Computed values

With optB88-vdW, we obtain for the neutral Rb vacancy in RbO8 in C2/m, no. 12 (36-atom cell) (remark: doubtful: the average over energy may be far from the value at the Fermi level itself, and can even change the other way) a density of states within about 0.4 eV of the Fermi level of 0.329 states/eV per atom.
Calculations on V2MoRu3 in P4/mmm, no. 123 with r2SCAN+SOC yield a density of states within about 0.4 eV of the Fermi level of 1.036 states/eV per atom.
With DFT-r2SCAN, we obtain for a neutral H interstitial defect in Ti3VGe4Si4 in C2, no. 5 (36-atom cell) a density of states within about 0.4 eV of the Fermi level of 0.320 states/eV per atom.
Calculations on Au3Cu12Zn10Ag2 in C2, no. 5 (far pair) with BEEF-vdW (remark: doubtful) yield a density of states within about 0.4 eV of the Fermi level of 0.301 states/eV per atom.
With DFT-r2SCAN, we obtain for a neutral Zn antisite on the Se site in Cu2ZnAlSe4 in I-42m, no. 121 (32-atom cell) a density of states within about 0.4 eV of the Fermi level of 0.394 states/eV per atom.
Calculations on ZrNbZn6 in P4/mmm with DFT (LDA) yield a density of states within about 0.4 eV of the Fermi level of 0.541 states/eV per atom.
Calculations on VCrPd6 in P4/mmm, no. 123 with DFT-r2SCAN yield a density of states within about 0.4 eV of the Fermi level of 0.977 states/eV per atom, a spin polarisation near the Fermi level of 51.28 % and a largest spin moment on one atom of 3.504 μB.
Calculations on Ca2PdAl3 in P63/mmc with HSE03 yield a density of states within about 0.4 eV of the Fermi level of 0.369 states/eV per atom.